## monoclinic HfO2 (P21/c), S on O's site next to interstitial H, charge 0, spin 1/2, on the O site with 3 Hf at a mean 2.08 Å, about C1 symmetry, nucleus: O with 3 Hf at 2.05 to 2.11 Å and 1 H at 2.31 Å, 2.31 Å from the atom with the most spin
r2SCAN on HSE06 geometries results
remark: this charge is never the stable one; in a test radical the isotropic part was over 25% off the all-electron value
isotropic ¹⁷O HFCC: -6.83 MHz
axial component of the ¹⁷O hyperfine tensor, (A∥ − A_iso)/2: -3.09 MHz

## amorphous In-Ga-Zn oxide (In:Ga:Zn = 3:1:2), Zn atom (bonded to 4 O; 3.01 Å from the defect) at two interstitial H from a split H2 (charge 0; as one H on metal and a hydroxyl; the metals nearest to either H are Zn at 1.6 Å, Zn at 1.9 Å, Ga at 2.3 Å, Zn at 2.5 Å and In at 2.7 Å)
r2SCAN meta-GGA results
remark: not checked against measurements; a learned potential made the glass; includes a lasting rearrangement of the glass; with the core hole its sign may differ
initial-state Zn 1s core-level shift (CLS) from the mean Zn binding energy in the defect-free film: 0.35 eV
defect-induced initial-state shift in the Zn 1s binding energy of the same atom: -0.07 eV

## bare Cu(111), Si atom (bonded to N and 3 C) of intact adsorbed trimethyl(pyrrolidino)silane, coverage 0.67 per nm²
PBEsol ΔSCF on r2SCAN+rVV10 geometries results
remark: its lab check passed, but had no case like this
binding energy of the Si 2p3/2 photoemission line (zero at the Fermi level, calibrated using one measured line): 100.69 eV

## single interstitial Co atom in a-Ta₂O₅, charge +2, mean over cells' lowest sites
r2SCAN meta-GGA results
remark: this method missed its lab check; a learned potential made the glass
nearest-neighbour distance from Co: 1.96 Å

## short-circuited TiN(001)/KNbO₃(001)/TiN(001) heterostructure with KNbO₃ in the tetragonal P4mm phase, 16 cation planes thick, ending in NbO2 below and KO above, rock-salt TiN strained to fit the film, started as one domain, polarized toward the top interface, polarity named as it started
r2SCAN+rVV10 results
remark: not checked against measurements
average out-of-plane polar off-centering of cations relative to anions in the bulk: 0.14 Å

## GaAs (F-43m) with Zr on 3.12% of the Ga sites (6.9×10²⁰ cm⁻³), periodic array of neutral dopants, at the undoped r2SCAN lattice, no spin-orbit coupling
r2SCAN meta-GGA results
remark: not checked against measurements
total moment μ_tot per dopant: 1 μ_B
Zr magnetic moment: 0.51 μ_B
contribution of Zr's neighbours to the magnetic moment: -0.04 μ_B

## amorphous In-Ga oxide (In:Ga = 2:1), O atom (bonded to 3 In; 3.27 Å from the defect) at interstitial H (charge -1; as H on metal; nearest metals Ga at 1.6 Å, In at 2.1 Å, In at 2.6 Å, In at 3.2 Å and In at 3.5 Å)
r2SCAN meta-GGA results
remark: such values missed their lab check; a learned potential made the glass; usually not the lowest form at this charge
¹⁷O C_Q: 4.71 MHz
asymmetry parameter η of the electric field gradient tensor: 0.18

## elementary step AlCl₃* → AlCl₂* + Cl* on NiAl(110) (Al/Ni termination, CH₂CHCH₂ precoverage 3.2 nm⁻²), 0.94 nm² cell
rev-vdW-DF2 results
remark: this method missed its lab check on clean surfaces' barriers; the surface itself rearranges; any barrier to entering the layer is left out
TS energy vs. gas-phase reactant: -1.35 eV

## c-BN, pair made of Si replacing B and C replacing N (SiB–CN), charge 0
r2SCAN meta-GGA results
remark: such values missed their lab check, which had only other elements
ΔEB(B 1s) relative to the perfect crystal (initial state, mean of 3 atoms 2.0 Å from the defect centre): -0.96 eV
ΔEB(B 1s) relative to the perfect crystal (initial state, mean of 2 atoms 3.3 Å from the defect centre): 0.25 eV

## antiparallel bilayer of H-WTe2 in AbA BaB stacking, sites lettered from the bottom, anions in capitals
rev-vdW-DF2 with spin-orbit coupling results
remark: not checked against measurements
E_VBM(K) − E_vac (top side): -4.652 eV
proportion of the valence-band-edge state localised in layer 1 from the bottom: 50 %
proportion of the valence-band-edge state localised in layer 2 from the bottom: 50 %
conduction band minimum at 0.60 of the way along Γ–K relative to the top vacuum level: -3.855 eV
layer 1 contribution to the CBM (layers counted from the bottom): 50 %
layer 2 contribution to the CBM (layers counted from the bottom): 50 %

## Zn-site-doped ZnO (P63mc, [P]/([P]+[Zn]) = 6.25%, N_P = 2.6×10²¹ cm⁻³), periodic array of neutral dopants, at the undoped r2SCAN lattice, site symmetry m, no spin-orbit coupling
HSE06 on r2SCAN geometries results
remark: not checked against measurements
band velocity renormalization v/v_undoped at the Fermi surface (corrected for Brillouin-zone folding): 0.92
unfolded spectral weight at the Fermi wave vector kF: 72 %
P character of the band at the Fermi surface: 3.9 %
contribution of the replaced host atom to the band at the Fermi surface before doping: 2.7 %

## a-In₂O₃, In atom (bonded to 6 O; to 7 O without the defect; 2.32 Å from the defect) at an O vacancy (charge +2; the missing O was bonded to 4 In; nearest metals In at 2.1 Å, In at 2.3 Å, In at 2.6 Å, In at 2.7 Å and In at 3.3 Å)
HSE06 on r2SCAN geometries results
remark: such values missed their lab check, which had only other elements; a learned potential made the glass
C_Q(¹¹⁵In): 129 MHz